DFT results

At the HSE06-D3(BJ)//r2SCAN+rVV10 level, an inhibitor layer of acetic acid (bound by AcOH + OH* → C2H3O2* + H2O) on amorphous HfO2 film surface with an areal OH density of 6.7/nm² (lateral cell area: 1.19 nm²) (remark: r2SCAN+rVV10 missed its lab check on layers' densities and losses; one patch of a glass that a learned potential made) shows a ΔE_rxn per added molecule, 0 → 0.8 nm⁻² of -0.54 eV, a ΔE_rxn per added molecule, 0.8 → 1.7 nm⁻² of -0.57 eV, a ΔE_rxn per added molecule, 1.7 → 2.5 nm⁻² of -0.59 eV, a ΔE_rxn per added molecule, 2.5 → 3.3 nm⁻² of -0.52 eV, a ΔE_rxn per added molecule, 3.3 → 4.2 nm⁻² of -0.67 eV and a ΔE_rxn per added molecule, 4.2 → 5 nm⁻² of -0.02 eV.
According to rev-vdW-DF2, an ordered monolayer of the sulfonic acid C18H38O3S (R-SO3H → RSO3* + H*, R = octadecyl, H* on a surface anion) on adsorbate-free monoclinic WO3(001) surface (remark: not checked against measurements; a small difference, which magnifies errors; at one density or more, protons moved, so the layer isn't quite the equation's product) has an incremental reaction energy per added molecule (1.84 → 3.69 nm⁻², negative if exothermic) of -2.8 eV.
According to r2SCAN+rVV10 on rev-vdW-DF2 geometries, an ordered monolayer of the alcohol C12H26O (R-OH → RO* + H*, R = dodecyl, H* on a surface anion) on bare anatase TiO2(101) (remark: not checked against measurements; a small difference, which magnifies errors; at one density or more, protons moved, so the layer isn't quite the equation's product) has an incremental reaction energy per added molecule (2.58 → 3.45 nm⁻², negative if exothermic) of -1.9 eV and an incremental reaction energy per added molecule (3.45 → 5.17 nm⁻², negative if exothermic) of -2.1 eV.
At the BEEF-vdW on rev-vdW-DF2 geometries level, an ordered monolayer of the amine C12H27N (R-NH2 → RNH2*, R = dodecyl) on bare Ru(0001) (remark: not checked against measurements; a small difference, which magnifies errors) shows an incremental reaction energy per added molecule (3.97 → 4.54 nm⁻², negative if exothermic) of -0.7 eV and an incremental reaction energy per added molecule (4.54 → 5.29 nm⁻², negative if exothermic) of -2.5 eV.
According to r2SCAN+rVV10 on rev-vdW-DF2 geometries, an ordered monolayer of the sulfonic acid C4H10O3S (R-SO3H → RSO3* + H*, R = butyl, H* on a surface anion) on bare α-Al2O3(0001) (remark: not checked against measurements; a small difference, which magnifies errors) has an incremental reaction energy per added molecule (2.56 → 3.41 nm⁻², negative if exothermic) of -3.1 eV and an incremental reaction energy per added molecule (3.41 → 5.11 nm⁻², negative if exothermic) of -2.0 eV.
According to ωB97M-V//r2SCAN+rVV10, an inhibitor layer of butyl(dimethylamino)dimethylsilane (bound by SiMe2(nBu)(NMe2) + H* → SiC6H15* + C2H7N) on amorphous SiO2 film surface with an areal OH density of 4.1/nm² (lateral cell area: 1.45 nm²) (remark: r2SCAN+rVV10 missed its lab check on layers' densities and losses; one patch of a glass that a learned potential made; the slab has a lower form) has a ΔE_rxn per added molecule, 0 → 0.7 nm⁻² of -1.35 eV, a ΔE_rxn per added molecule, 0.7 → 1.4 nm⁻² of -1.16 eV, a ΔE_rxn per added molecule, 1.4 → 2.1 nm⁻² of -1.40 eV and a ΔE_rxn per added molecule, 2.1 → 2.8 nm⁻² of -0.79 eV.
According to optB88-vdW on rev-vdW-DF2 geometries, an ordered monolayer of the thiol C11H24OS (R-SH → RS* + ½ H2, R = 11-hydroxyundecyl) on bare W(110) substrate (remark: not checked against measurements; a small difference, which magnifies errors) has an incremental reaction energy per added molecule (3.54 → 4.04 nm⁻², negative if exothermic) of -3.2 eV and an incremental reaction energy per added molecule (4.04 → 4.72 nm⁻², negative if exothermic) of -3.5 eV.
At the BEEF-vdW on rev-vdW-DF2 geometries level, an ordered monolayer of the sulfonic acid C6H6O3S (R-SO3H → RSO3* + ½ H2, R = phenyl) on bare Cu(111) substrate (remark: not checked against measurements; a small difference, which magnifies errors) shows an incremental reaction energy per added molecule (3.64 → 4.55 nm⁻², negative if exothermic) of -1.0 eV and an incremental reaction energy per added molecule (4.55 → 5.21 nm⁻², negative if exothermic) of 5.6 eV.
At the BEEF-vdW on rev-vdW-DF2 geometries level, an ordered monolayer of the thiol C4H10S (R-SH → RS* + ½ H2, R = butyl) on bare Ag(111) (remark: not checked against measurements; without the metal adatoms that real thiolates bind; a small difference, which magnifies errors) shows an incremental reaction energy per added molecule (3.97 → 4.63 nm⁻², negative if exothermic) of 0.0 eV and an incremental reaction energy per added molecule (4.63 → 5.56 nm⁻², negative if exothermic) of -0.5 eV.
According to rev-vdW-DF2//r2SCAN+rVV10, an inhibitor layer of aniline (bound by aniline + OH* → C6H6N* + H2O) on hydroxylated monoclinic ZrO2(-111), with 4.5 bridging OH per nm² (1.33 nm² cell) (remark: r2SCAN+rVV10 missed its lab check on layers' densities and losses) has a ΔE_rxn per added molecule, 0 → 0.8 nm⁻² of 0.13 eV, a ΔE_rxn per added molecule, 0.8 → 1.5 nm⁻² of 0.03 eV, a ΔE_rxn per added molecule, 1.5 → 2.3 nm⁻² of 0.05 eV and a ΔE_rxn per added molecule, 2.3 → 3 nm⁻² of 0.62 eV.
According to BEEF-vdW on rev-vdW-DF2 geometries, an ordered monolayer of the silanetriol C12H12O3Si (O-H* + R-Si(OH)3 → O-Si(OH)2R* + H2O, R = biphenyl-4-yl) on β-Si3N4(0001) with 6.0 OH and 6.0 NH per nm² (remark: not checked against measurements; the silanes aren't cross-linked; a small difference, which magnifies errors) has an incremental reaction energy per added molecule (2.00 → 4.00 nm⁻², negative if exothermic) of 0.2 eV.
At the RPBE//r2SCAN+rVV10 level, an inhibitor layer of aniline (bound by aniline → aniline*) on bare Pt(111) (1.67 nm² cell) (remark: r2SCAN+rVV10 missed its lab check on layers' densities and losses) shows a ΔE_rxn per added molecule, 0 → 0.6 nm⁻² of -0.38 eV, a ΔE_rxn per added molecule, 0.6 → 1.2 nm⁻² of 0.15 eV, a ΔE_rxn per added molecule, 1.2 → 1.8 nm⁻² of 0.73 eV and a ΔE_rxn per added molecule, 1.8 → 2.4 nm⁻² of 0.24 eV.
According to r2SCAN+rVV10, an inhibitor layer of ethanol (bound by EtOH → C2H5O* + H*, opening a bond of the surface) on silicon (100) surface, 2×1 dimer reconstruction, with one hydrogen atom on each dimer atom (lateral cell area: 1.18 nm²) (remark: this method missed its lab check on layers' densities and losses; this layer may not form) has a ΔE_rxn per added molecule, 0 → 0.8 nm⁻² of -0.96 eV, a ΔE_rxn per added molecule, 0.8 → 1.7 nm⁻² of -1.10 eV, a ΔE_rxn per added molecule, 1.7 → 2.5 nm⁻² of -0.52 eV and a ΔE_rxn per added molecule, 2.5 → 3.4 nm⁻² of -0.58 eV.
At the BEEF-vdW on rev-vdW-DF2 geometries level, an ordered monolayer of the sulfonic acid C8H18O3S (R-SO3H → RSO3* + ½ H2, R = octyl) on bare Mo(110) substrate (remark: not checked against measurements; a small difference, which magnifies errors) shows an incremental reaction energy per added molecule (3.58 → 4.09 nm⁻², negative if exothermic) of -2.8 eV and an incremental reaction energy per added molecule (4.09 → 4.77 nm⁻², negative if exothermic) of -1.9 eV.
According to optB88-vdW//r2SCAN+rVV10, an inhibitor layer of aniline (bound by aniline → C6H6N* + ½ H2) on bare WC(0001), ending in W (lateral cell area: 0.88 nm²) (remark: r2SCAN+rVV10 missed its lab check on layers' densities and losses; another form of the layer is likelier) has a ΔE_rxn per added molecule, 0 → 1.1 nm⁻² of -1.93 eV, a ΔE_rxn per added molecule, 1.1 → 2.3 nm⁻² of -1.59 eV, a ΔE_rxn per added molecule, 2.3 → 3.4 nm⁻² of -0.30 eV and a ΔE_rxn per added molecule, 3.4 → 4.6 nm⁻² of 0.48 eV.
At the optB88-vdW on rev-vdW-DF2 geometries level, an ordered monolayer of the carboxylic acid C13H10O2 (R-COOH → RCOO* + ½ H2, R = biphenyl-4-yl) on bare TiN(100) (remark: not checked against measurements; a small difference, which magnifies errors) shows an incremental reaction energy per added molecule (3.20 → 3.74 nm⁻², negative if exothermic) of -3.6 eV and an incremental reaction energy per added molecule (3.74 → 4.48 nm⁻², negative if exothermic) of -4.0 eV.
According to optB88-vdW on rev-vdW-DF2 geometries, an ordered monolayer of the phosphonic acid C12H27O3P (R-PO(OH)2 → RPO3* + H2, R = dodecyl) on bare Au(111) (remark: not checked against measurements; without the herringbone reconstruction; a small difference, which magnifies errors) has an incremental reaction energy per added molecule (3.43 → 3.92 nm⁻², negative if exothermic) of -0.5 eV and an incremental reaction energy per added molecule (3.92 → 4.58 nm⁻², negative if exothermic) of -0.1 eV.